| Crystal | Symmetry | System | Functional | Result |
|---|---|---|---|---|
| Sn$_2$Ge$_3$Se$_2$Te$_3$ | C2/m, No. 12 | - | PET-OMAD-S (machine-learned potential) | bulk modulus 50 GPa |
| C7H3F2N | P21/m | at 4 GPa | PET-OMAD-S+D3(BJ) (machine-learned potential) | lowest optical phonon at the zone centre (negative if imaginary) 35.27 cm⁻¹ |